Simulation summary

* O1 S2 Y2 [No. 14], missing S atom, site 4e at 0.42 0.22 0.47: r²SCAN with HSE06 band edges (remark: further charges may be stable) unpaired electrons (charge +2) 0.00, unpaired electrons (charge +1) 1, unpaired electrons (charge 0) 0.00
* Ag2 Ge1 S2 Te1 [No. 44], Te-on-Ge antisite defect, in the growth that favours it most: r²SCAN+rVV10 with HSE06 band edges formation energy with Fermi level at valence band top (charge +1) 1.38 eV, formation energy with Fermi level at valence band top (charge 0) 1.41 eV, formation energy with Fermi level at valence band top (charge -1) 2.48 eV, formation energy with Fermi level at valence band top (charge -2) 3.84 eV
* triclinic WO$_{3}$ [No. 2], O self-interstitial: r²SCAN with HSE06 band edges zero phonon line (hole capture at charge +1) 1.56 eV, relaxation energy (hole capture at charge +1) 1.76 eV
* Mg1 O3 Se1 [No. 62], Fe atom occupying a Mg lattice site: r²SCAN with HSE06 band edges zero phonon line (electron capture at charge +1) 3.73 eV, relaxation energy (electron capture at charge +1) 0.85 eV, mean phonon energy (electron capture at charge +1) 65 meV, lower bound on the Huang Rhys factor (electron capture at charge +1) 13.2, classical barrier to nonradiative capture (electron capture at charge +1) 2.42 eV, emission peak if radiative (electron capture at charge +1) 2.88 eV